Computed values

Ca2BiHfO6 in R3 was studied in DFT-r2SCAN, where its number of 2p electrons per oxygen atom in filled states equals 5.1 and its mean energy of the filled oxygen 2p states measured from the valence band edge equals -2.93 eV.
Ti10O13 in C2/m was studied in r2SCAN+U, where its number of 3d electrons per titanium atom in filled states equals 2.4, its mean energy of the filled titanium 3d states measured from the Fermi level equals -3.57 eV, its number of 2p electrons per oxygen atom in filled states equals 5.0 and its mean energy of the filled oxygen 2p states measured from the Fermi level equals -6.18 eV.
Ti2Pt9Ge in P4/mmm was studied in DFT-r2SCAN, where its number of 4p electrons per germanium atom in filled states equals 2.6 and its mean energy of the filled germanium 4p states measured from the Fermi level equals -5.53 eV.
Within DFT-r2SCAN, SrAg2GaAl in Imm2 is found to have a number of 4d electrons per silver atom in filled states of 9.8, a mean energy of the filled silver 4d states measured from the Fermi level of -5.18 eV, a number of 4s electrons per gallium atom in filled states of 1.3, a mean energy of the filled gallium 4s states measured from the Fermi level of -6.55 eV, a number of 4p electrons per gallium atom in filled states of 2.8 and a mean energy of the filled gallium 4p states measured from the Fermi level of -2.47 eV.
Within DFT-r2SCAN, RaSrBiCmO6 in P-1 is found to have a per-atom curium 5f orbital population (occupied states) of 7.1, a mean energy of filled Cm 5f states referenced to the top of the valence band of -1.07 eV, a number of 2p electrons per oxygen atom in filled states of 5.0 and a mean energy of the filled oxygen 2p states measured from the valence band edge of -2.63 eV.
ZrCo6Ga5 in Cmmm was studied in DFT-r2SCAN, where its number of 4p electrons per gallium atom in filled states equals 2.4 and its mean energy of the filled gallium 4p states measured from the Fermi level equals -4.27 eV.
Within DFT-r2SCAN, Ca2LaGaN in P4/mmm is found to have a number of 4p electrons per gallium atom in filled states of 2.9, a mean energy of the filled gallium 4p states measured from the Fermi level of -0.61 eV, a number of 2p electrons per nitrogen atom in filled states of 4.5 and a mean energy of the filled nitrogen 2p states measured from the Fermi level of -2.17 eV.
Within DFT-r2SCAN, La3Fe4Ga4 in I-43m is found to have a number of 5d electrons per lanthanum atom in filled states of 2.2, a mean energy of the filled lanthanum 5d states measured from the Fermi level of -2.07 eV, a number of 4f electrons per lanthanum atom in filled states of 0.2, a mean energy of the filled lanthanum 4f states measured from the Fermi level of -1.29 eV, a number of 3d electrons per iron atom in filled states of 6.6 and a mean energy of the filled iron 3d states measured from the Fermi level of -2.70 eV.
Ti2WC3 in C2/m was studied in DFT-r2SCAN, where its number of 3d electrons per titanium atom in filled states equals 2.7, its mean energy of the filled titanium 3d states measured from the Fermi level equals -3.97 eV, its number of 5d electrons per tungsten atom in filled states equals 4.6, its number of 2p electrons per carbon atom in filled states equals 3.4 and its mean energy of the filled carbon 2p states measured from the Fermi level equals -4.37 eV.
Within DFT-r2SCAN, Y4ZnGe3 in Pmm2 is found to have a number of 4d electrons per yttrium atom in filled states of 2.1, a mean energy of the filled yttrium 4d states measured from the Fermi level of -1.89 eV, a number of 3d electrons per zinc atom in filled states of 9.9, a mean energy of the filled zinc 3d states measured from the Fermi level of -7.22 eV, a number of 4s electrons per germanium atom in filled states of 1.4 and a mean energy of the filled germanium 4s states measured from the Fermi level of -8.70 eV.
Within DFT-r2SCAN, Ru5IrGa6 in Immm is found to have a number of 4p electrons per gallium atom in filled states of 2.0 and a mean energy of the filled gallium 4p states measured from the Fermi level of -4.15 eV.
Within DFT-r2SCAN, PdPtAgSb in F-43m is found to have a number of 5s electrons per antimony atom in filled states of 1.7, a mean energy of the filled antimony 5s states measured from the Fermi level of -9.91 eV, a number of 5p electrons per antimony atom in filled states of 3.3 and a mean energy of the filled antimony 5p states measured from the Fermi level of -4.59 eV.
Within DFT-r2SCAN, Bi3(TeO6)(BO3) in P63 is found to have a number of 5s electrons per tellurium atom in filled states of 0.7, a mean energy of the filled tellurium 5s states measured from the valence band edge of -9.65 eV, a number of 5p electrons per tellurium atom in filled states of 1.2, a mean energy of the filled tellurium 5p states measured from the valence band edge of -5.47 eV, a number of 2p electrons per oxygen atom in filled states of 5.0 and a mean energy of the filled oxygen 2p states measured from the valence band edge of -2.82 eV.
RbTlPuCl6 in Cc was studied in r2SCAN+U, where its number of 4p electrons per rubidium atom in filled states equals 6.0, its mean energy of the filled rubidium 4p states measured from the valence band edge equals -8.81 eV, its number of 6s electrons per thallium atom in filled states equals 2.0, its mean energy of the filled thallium 6s states measured from the valence band edge equals -2.70 eV, its number of 6p electrons per thallium atom in filled states equals 0.6 and its number of 6d electrons per plutonium atom in filled states equals 2.3.
Within r2SCAN+rVV10, Ag2PbZrCl8 in P-1 is found to have a number of 3p electrons per chlorine atom in filled states of 5.4 and a mean energy of the filled chlorine 3p states measured from the valence band edge of -2.89 eV.
Within DFT-r2SCAN, ZrV4S8 in P63/mmc is found to have a number of 4d electrons per zirconium atom in filled states of 2.6, a number of 3d electrons per vanadium atom in filled states of 3.9, a mean energy of the filled vanadium 3d states measured from the valence band edge of -2.39 eV, a number of 3p electrons per sulfur atom in filled states of 4.5 and a mean energy of the filled sulfur 3p states measured from the valence band edge of -3.99 eV.
Li3Tl(NO3)4 in R32 was studied in DFT-r2SCAN, where its number of 2p electrons per oxygen atom in filled states equals 4.5 and its mean energy of the filled oxygen 2p states measured from the valence band edge equals -3.51 eV.
Within DFT-r2SCAN, La2CuTiSe5 in Cmc21 is found to have a number of 5d electrons per lanthanum atom in filled states of 1.8, a number of 4f electrons per lanthanum atom in filled states of 0.2, a mean energy of the filled lanthanum 4f states measured from the valence band edge of -2.20 eV, a number of 3d electrons per copper atom in filled states of 9.7, a mean energy of the filled copper 3d states measured from the valence band edge of -2.43 eV and a number of 3d electrons per titanium atom in filled states of 2.7.
Within DFT-r2SCAN, MgIn4 in C2 is found to have a number of 5s electrons per indium atom in filled states of 1.3, a mean energy of the filled indium 5s states measured from the Fermi level of -4.95 eV, a number of 5p electrons per indium atom in filled states of 2.0 and a mean energy of the filled indium 5p states measured from the Fermi level of -3.20 eV.
C20H24CdCl2N4O10 in P-1 was studied in r2SCAN+rVV10, where its number of 2p electrons per carbon atom in filled states equals 2.8, its mean energy of the filled carbon 2p states measured from the valence band edge equals -5.50 eV, its number of 2p electrons per oxygen atom in filled states equals 4.7, its mean energy of the filled oxygen 2p states measured from the valence band edge equals -3.98 eV, its number of 3p electrons per chlorine atom in filled states equals 1.4 and its mean energy of the filled chlorine 3p states measured from the valence band edge equals -8.60 eV.
Within DFT-r2SCAN, Cr3RuRh4 in I4/mmm is found to have a number of 3d electrons per chromium atom in filled states of 4.9, a mean energy of the filled chromium 3d states measured from the Fermi level of -2.03 eV, a number of 4d electrons per ruthenium atom in filled states of 7.1, a mean energy of the filled ruthenium 4d states measured from the Fermi level of -3.12 eV, a number of 4d electrons per rhodium atom in filled states of 8.2 and a mean energy of the filled rhodium 4d states measured from the Fermi level of -2.97 eV.
Within r2SCAN+rVV10, (NH4)2C8O4F4 in C2/m is found to have a number of 2p electrons per carbon atom in filled states of 2.3, a mean energy of the filled carbon 2p states measured from the valence band edge of -5.65 eV, a number of 1s electrons per hydrogen atom in filled states of 0.5, a mean energy of the filled hydrogen 1s states measured from the valence band edge of -7.41 eV, a number of 2p electrons per oxygen atom in filled states of 4.7 and a mean energy of the filled oxygen 2p states measured from the valence band edge of -2.67 eV.
Within DFT-r2SCAN, Sc8CuIn3 in P63mc is found to have a number of 5p electrons per indium atom in filled states of 2.9 and a mean energy of the filled indium 5p states measured from the Fermi level of -2.01 eV.
Y4Al2O in I4/mmm was studied in DFT-r2SCAN, where its number of 4d electrons per yttrium atom in filled states equals 1.8, its mean energy of the filled yttrium 4d states measured from the Fermi level equals -2.05 eV, its number of 3p electrons per aluminum atom in filled states equals 2.6, its mean energy of the filled aluminum 3p states measured from the Fermi level equals -1.42 eV, its number of 2p electrons per oxygen atom in filled states equals 4.9 and its mean energy of the filled oxygen 2p states measured from the Fermi level equals -6.14 eV.